Simulation summary

Within r2SCAN, F on O's site next to a vacancy of O in wurtzite ZnO (P63mc) is found to have a charge-state transition level (+3/+1) referenced to the VBM of 0.25 eV. Within r2SCAN with HSE06 band edges, the point defect Nd_Zn in K2Zn(H2P2O7)2·2H2O (P-1) (remark: 4f levels left out) is found to have a charge-state transition level (+1/-1) referenced to the VBM of 5.10 eV and a charge-state transition level (+1/-1) under the CBM of 2.04 eV. Within DD-RSH-CAM, the point defect Al_Si in Ac3Si2S8I (C2/c) is found to have a charge-state transition level (+1/-1) referenced to the VBM of 1.34 eV and a charge-state transition level (+1/-1) under the CBM of 3.27 eV. The Al_Hf-Ta_Hf complex in HfO2 (Pca21) was studied in PBE0 (remark: some electrons of Al_Hf–Ta_Hf(-4) may be the host's own; Al_Hf–Ta_Hf(-4) may not be converged; some electrons of Al_Hf–Ta_Hf(-5) may be the host's own; Al_Hf–Ta_Hf(-5) may not be converged), where its charge-state transition level (-4/-5) referenced to the VBM equals 6.06 eV. The Ca_Al-Zr_Al complex in AlN was studied in PBE0, where its charge-state transition level (+2/+1) referenced to the VBM equals 0.51 eV, its charge-state transition level (+1/0) referenced to the VBM equals 1.01 eV and its charge-state transition level (0/-1) referenced to the VBM equals 5.48 eV. The As_Ge-Sb_Ge complex in rutile GeO2 (P42/mnm) was studied in PBE0, where its charge-state transition level (+2/0) referenced to the VBM equals 3.60 eV. Within r2SCAN with HSE06 band edges, the point defect O_P in AlSiP (P3m1) (site 1b at 1/3 2/3 0.09) is found to have a charge-state transition level (+1/0) referenced to the VBM of 1.19 eV and a charge-state transition level (+1/0) under the CBM of 0.46 eV. Interstitial H in Be2Sn2As3P (C2) was studied in r2SCAN with HSE06 band edges, where its charge-state transition level (+1/-1) referenced to the VBM equals 0.87 eV and its charge-state transition level (+1/-1) under the CBM equals 0.49 eV. Within r2SCAN with HSE06 band edges, O on P's site in BeCdSi2P4 (I-4) (remark: further charges may be stable) is found to have a charge-state transition level (+1/-1) referenced to the VBM of 1.15 eV and a charge-state transition level (+1/-1) under the CBM of 0.90 eV. Within DD-RSH-CAM, the point defect H_i in SbAs3Se6 (P21/m) is found to have a charge-state transition level (+1/-1) referenced to the VBM of 0.72 eV and a charge-state transition level (+1/-1) under the CBM of 0.15 eV. The point defect v_N in Zn2GeSiN4 (I-4) was studied in r2SCAN with HSE06 band edges, where its charge-state transition level (0/-1) referenced to the VBM equals 3.57 eV and its charge-state transition level (0/-1) under the CBM equals 0.43 eV. The point defect F_Se in HgCd2SeS2 (Cmc21) was studied in r2SCAN+rVV10 with HSE06 band edges, where its charge-state transition level (+1/-1) referenced to the VBM equals 1.26 eV and its charge-state transition level (+1/-1) under the CBM equals 0.14 eV. The point defect v_Sr in pseudowollastonite-type SrSiO3 (site 4c at 0.25 0.25 0) was studied in r2SCAN with HSE06 band edges (remark: further charges may be stable), where its charge-state transition level (-1/-2) referenced to the VBM equals 2.43 eV and its charge-state transition level (-1/-2) under the CBM equals 3.99 eV. The point defect Li_Zn in ZnAl2S4 (Fd-3m) was studied in HSE06, where its charge-state transition level (+1/-1) referenced to the VBM equals 0.50 eV and its charge-state transition level (+1/-1) under the CBM equals 2.93 eV. O on N's site next to a vacancy of N in BN (F-43m) was studied in r2SCAN (remark: O_N–v_N can rearrange into a lower defect; at or just beyond a band edge in HSE06), where its charge-state transition level (+3/+2) referenced to the VBM equals -0.55 eV. The point defect Si_P in AsP (C2/m) was studied in HSE06 (remark: further charges may be stable), where its charge-state transition level (+1/0) referenced to the VBM equals 0.08 eV and its charge-state transition level (+1/0) under the CBM equals 0.19 eV. The point defect Si_As in SbO(AsO4) (P212121) was studied in HSE06 (remark: further charges may be stable), where its charge-state transition level (0/-1) referenced to the VBM equals 0.87 eV and its charge-state transition level (0/-1) under the CBM equals 3.10 eV. The point defect v_Te in BaGeTeO6 (P-6c2) was studied in r2SCAN with HSE06 band edges, where its charge-state transition level (-1/-2) referenced to the VBM equals 3.55 eV, its charge-state transition level (-1/-2) under the CBM equals 1.40 eV, its charge-state transition level (-3/-4) referenced to the VBM equals 4.40 eV and its charge-state transition level (-3/-4) under the CBM equals 0.55 eV. The point defect v_O in MgGeTeO6 (P-31c) was studied in HSE06 (remark: further charges may be stable), where its charge-state transition level (+2/+1) referenced to the VBM equals 1.89 eV, its charge-state transition level (+2/+1) under the CBM equals 2.84 eV, its charge-state transition level (+1/0) referenced to the VBM equals 2.17 eV and its charge-state transition level (+1/0) under the CBM equals 2.56 eV. As on Te's site in arsenopyrite-type RuSbTe (P21/c) was studied in HSE06, where its charge-state transition level (0/-1) referenced to the VBM equals 0.01 eV and its charge-state transition level (0/-1) under the CBM equals 1.06 eV. Within r2SCAN with HSE06 band edges, the point defect B_As in quartz-type BAsO4 (remark: further charges may be stable) is found to have a charge-state transition level (-1/-2) referenced to the VBM of 3.82 eV and a charge-state transition level (-1/-2) under the CBM of 2.74 eV. The point defect v_Cu in Cu2In2Te3S (C2) was studied in HSE06, where its charge-state transition level (0/-1) referenced to the VBM equals 0.03 eV and its charge-state transition level (0/-1) under the CBM equals 0.96 eV. Within r2SCAN+rVV10 with HSE06 band edges, the point defect Sb_Se in gamma-InSe (R3m) (site 3a at 0 0 0.28) is found to have a charge-state transition level (0/-1) referenced to the VBM of 0.15 eV and a charge-state transition level (0/-1) under the CBM of 1.00 eV. Within r2SCAN, the Mg_Zr-Sc_Zr complex in m-ZrO2 (remark: the host may rearrange around Mg_Zr–Sc_Zr(0)) is found to have a charge-state transition level (0/-1) referenced to the VBM of 0.56 eV.